DFT results

rev-vdW-DF2 gives SiF₃N(CH₃)₂ adsorbed on the Si-terminated NbSi₂(101̄2) surface a ΔZPVE on adsorption of 0.02 eV, a Bader charge on the adsorbate (net) of 0.00 e, an adsorption-induced work function change at a coverage of one adsorbate per 1.53 nm² of -0.49 eV and a maximum harmonic vibrational wavenumber of the adsorbate of 3022 cm^-1.

HSE06 on r2SCAN geometries predicts that an O atom (bonded to 1 In, 1 Ga and 2 Zn; 2.98 Å from the defect) at an O vacancy holding two H (charge 0; as two H on metals; the missing O was bonded to 1 Ga and 2 Zn; nearest metals Ga at 1.8 Å, Zn at 2.0 Å, Zn at 2.8 Å, In at 2.9 Å and Ga at 3.7 Å) in amorphous InGaZnO₄ with a low mass density of 4.75 g cm⁻³ (remark: such values missed their lab check; a learned potential made the glass) has a ¹⁷O quadrupole coupling constant (C_Q) of 1.42 MHz.

r2SCAN-D4//ωB97X-D3(BJ) gives Cl-atom loss on electron ionization of gaseous ScFCl₂ (products: ScFCl⁺ + Cl + 2 e⁻) (remark: not checked against measurements) a 0 K thermochemical threshold energy of 12.22 eV.

r2SCAN+rVV10 on rescaled r2SCAN geometries predicts that interstitial O in Mo [Im-3m] (most stable site, O next to 6 Mo, O taken from H2O with release of H2) (remark: the same calculation in r2SCAN missed its lab check on heats of solution) has a heat of solution without zero-point correction of 2.19 eV and a solution energy including r2SCAN zero-point energy of 1.94 eV.

TASK on r2SCAN geometries predicts that 4H-SiC (P63mc) doped with 3.8×10²⁰ cm⁻³ Al (0.781% of the Si sublattice) (periodic array of neutral dopants, site beside 4 C (hexagonal), at the undoped r2SCAN lattice, site symmetry 3m, no spin-orbit coupling) (remark: not checked against measurements; another form is close in energy, and other methods may prefer it) has a depth of the Fermi level below the VBM (pristine host, same hole density, compensating jellium) of 0.087 eV.

LAK on r2SCAN geometries predicts that a Ga atom (bonded to 4 O at 1.78 to 1.86 Å) in amorphous indium gallium zinc oxide with an atomic ratio of In:Ga:Zn = 2:1:2 (defect-free, quenched sample 4) (remark: such values missed their lab check; a learned potential made the glass) has a ⁷¹Ga NMR quadrupolar coupling parameter C_Q of -15.7 MHz.

RPBE//rev-vdW-DF2 predicts that Ni(CH₂CHCH₂)₂* dissociation into Ni(CH₂CHCH₂)* and CH₂CHCH₂* on the Al/Ni-terminated NiAl(110) surface (remark: the reactant is unbound in this method, so this means little; the top lies below the separated reactants or products) has a transition-state energy relative to the adsorbed reactant of -0.07 eV.

HSE06-D3(BJ)//r2SCAN+rVV10 gives (benzene)(1,3-cyclohexadiene)ruthenium adsorbed on amorphous TiO₂ surface bearing 4.1 OH groups per nm² (1.46 nm² cell) (remark: not checked against measurements; one patch of a glass that a learned potential made) a molecular E_ads, negative for exothermic adsorption of -1.31 eV.

vdW-DF2 gives Sn(NMe2)4 adsorbed on Ru(0001), with a full layer of H in fcc hollows (coverage 0.99 per nm², intact) (remark: not checked against measurements; at best metastable, as a reacted form is lower in r2SCAN+rVV10) an electronic adsorption energy ΔE_ads, exothermic negative of -0.80 eV.

r2SCAN-D4//ωB97X-D3(BJ) predicts that the gas-phase oxidative addition Rh(C2H4)Cp + SiH2Cl2 → Rh(SiH2Cl)(C2H4)CpCl (remark: the same calculation in ωB97M-V missed its lab check on transition metals' reaction enthalpies) has a reaction enthalpy ΔH_r (298 K) of -139.4 kJ mol⁻¹.

PBEsol ΔSCF on r2SCAN geometries predicts that an added N atom (bonded to 1 Ti at 1.89 Å and 2 Hf at 1.96 to 2.07 Å; 2.0 Å into the amorphous HfO2 from the electrode's outer plane) at N on O's site (2.0 Å into the amorphous HfO2 from the electrode's outer plane) in a stack of TiN(001)/a-HfO₂/a-SiO₂/TiN(001) with 1.7 nm⁻² of excess O (remark: atoms' shifts narrowly missed their lab check; one small model of the interface) has a N 1s CEBE (zero at E_F, scale calibrated to one measured line) of 395.94 eV, a N 1s core-electron binding energy (CEBE) minus its mean inside the electrode without the defect of -1.45 eV, a N 1s initial-state shift with respect to the average binding energy in the electrode interior of the defect-free stack of -1.80 eV and a contribution of final-state effects to the nitrogen 1s XPS shift from the mean peak position inside the electrode of the defect-free system of 0.35 eV.

r2SCAN ΔSCF on r2SCAN+rVV10 geometries predicts that a surface O atom (bonded to Hf, and to O of the adsorbate; 0.7 Å above the adsorbate-free surface's top heavy atom) beside reacted O3 (split into O2 (on Hf) and O (on Hf and O)) on bare monoclinic HfO2(001) (coverage 0.95 per nm²) (remark: its lab check passed, but had no case like this; the surface is metastable, as it has a lower form; other products may be lower) has an initial-state term of ΔE_B(O 1s) relative to the substrate line of 2.89 eV.

r2SCAN+rVV10 gives a 4-atom Cu cluster on bare β-Si3N4(0001) (lowest heaped or upright form) (remark: the surface is metastable, as it has a lower form) a min. d(Cu–Cu), intracluster of 2.35 angstrom, a d_min to surface N of 1.88 angstrom, a q_B(cluster) of 0.78 e, a μ_spin(cluster), Hirshfeld of 0.7 Bohr magnetons and an adhesion energy of the cluster to the support, without cluster relaxation energy (positive = attractive) of 8.74 eV.

r2SCAN+rVV10 gives a slab model of the monoclinic Hf₀.₅Zr₀.₅O₂ (110) surface (P21/c, free-standing, 8 cation layers) (Hf and Zr in alternate planes, at -3% biaxial strain, bare) (remark: not checked against measurements) a cation interlayer distance d_1,2, counted from the higher-vacuum-level face of 1.349 angstrom, a cation interlayer distance d_2,3, counted from the higher-vacuum-level face of 2.248 angstrom, a cation interlayer distance d_3,4, counted from the higher-vacuum-level face of 1.514 angstrom, a cation interlayer distance d_4,5, counted from the higher-vacuum-level face of 2.152 angstrom, a cation interlayer distance d_5,6, counted from the higher-vacuum-level face of 1.513 angstrom and a cation interlayer distance d_6,7, counted from the higher-vacuum-level face of 2.245 angstrom.

r2SCAN+rVV10 predicts that the reaction O-H* + SiH3Cl → O-SiH3* + HCl on amorphous SiO₂ surface bearing 4.1 OH groups per nm² (1.45 nm² cell) (remark: one patch of a glass that a learned potential made; the reference surface relaxed to a lower form; the slab has a lower form) has a Si-O distance of the bond formed in the reaction, in the product geometry of 1.63 angstrom.

RPBE ΔSCF on r2SCAN+rVV10 geometries gives a surface Co atom (bonded to 9 Co, and to Cl and Mo of the adsorbate; 0.2 Å above the adsorbate-free surface's top heavy atom) beside reacted MoOCl4 (split into Cl2MoO (on Co) and 2 × Cl (on Co)) on adsorbate-free Co(0001) (coverage 1.19 per nm²) (remark: its lab check passed, but had no case like this; other products may be lower; about the mean of a spin-split line) a ΔE_B(Co 2p3/2) relative to the substrate line of -0.14 eV.

r2SCAN+rVV10//rev-vdW-DF2 predicts that HgI2-type ZnCl₂ (remark: not checked against measurements; has imaginary modes) has an E_f of -1.4 eV/atom. When ZnCl2 (ZnCl2 type) is measured, the formation enthalpy is -415 kJ/mol.

HSE06 ΔSCF on r2SCAN geometries gives an O atom (of a hydroxyl; neighbours Zn at 2.05 Å (which has 4 O), Zn at 2.06 Å (3 O), Zn at 2.22 Å (4 O); H at 0.975 Å; 0.98 Å from the defect) at an O vacancy holding two H (charge +2; as one H on metal and a hydroxyl; the missing O was bonded to 4 Zn; nearest metals Zn at 2.1 Å, Zn at 2.2 Å, Zn at 2.3 Å, Zn at 2.8 Å and Zn at 3.7 Å) in non-crystalline Ga-Zn oxide of metal composition Ga:Zn = 1:5 (remark: a learned potential made the glass; without the cell's charged background, about 0.2 eV higher per unit of positive charge) an O 1s chemical shift in binding energy, referenced to the average of all O sites in the defect-free film of 1.58 eV.

r2SCAN-D4//ωB97X-D3(BJ) predicts that the dissociative attachment process e + SnH₂Cl → H⁻ + SnHCl in the gas phase (remark: not checked against measurements) has a 0 K thermochemical threshold energy of 1.01 eV.

DFT (PBEsol) predicts that the band of the Si-C stretch of CH3 bonded to Si (mixed with the wag of SiH2 bonded to C and Si; one mode per cell) at the reacting site after the step SiH3CH3(g) → SiH2CH3* + H* (at the two atoms of one dimer (bare Si and bare Si)) on bare Si(001) slab with the (2×1) reconstruction (2.4 nm² cell) (remark: not checked against measurements; the product may have lower forms) has a per-cell infrared absorption intensity for light polarized normal to the surface of 12 km/mol.

r2SCAN meta-GGA gives zinc blende AlN with B on 6.25% of the cation sites (stress-free, one quasi-random Al45B3N48 cell) (remark: not checked against measurements) a lattice constant a of 4.326 angstrom.

r2SCAN-D4//ωB97X-D3(BJ) predicts that the gas-phase ligand exchange Ru(EtCp)(dmpd) + AlH3 → RuH(dmpd) + AlH2(EtCp) (dmpd: 2,4-dimethylpentadienyl) (remark: not checked against measurements; one step's saddle wasn't found in DFT) has an enthalpy change at 298 K from the separated reactants to the singlet activated complex of step 1 of 2 of 27.6 kJ mol⁻¹.

ωB97X-D3(BJ) predicts that the transition state of the gas-phase ligand exchange Pt(MeCp)(CH3)3 + AlH(CH3)2 → PtH(MeCp)(CH3)2 + Al(CH3)3 (singlet path, step 2 of 2) has an absolute frequency of the imaginary mode of 155 cm^-1, a Pt–Al distance for the extra bond between the two reactants of 2.64 angstrom, a Mayer bond order (MBO) of the additional Pt–Al bond linking the reactants of 0.27 and a sum of Hirshfeld charges on the atoms of the first reactant of 0.06 e.

r2SCAN+rVV10 gives a surface Cu atom (bonded to 9 Cu, and to N of the adsorbate; 0.2 Å above the adsorbate-free surface's top heavy atom; one of 2 alike) beside intact adsorbed SiMe2(NMe2)2 on adsorbate-free Cu(111) (coverage 1.14 per nm²) a min. Cu-Cu bond distance of 2.54 angstrom, a largest bond length d(Cu–Cu) of 2.64 angstrom and a surface–adsorbate Cu–N bond length of 2.32 angstrom.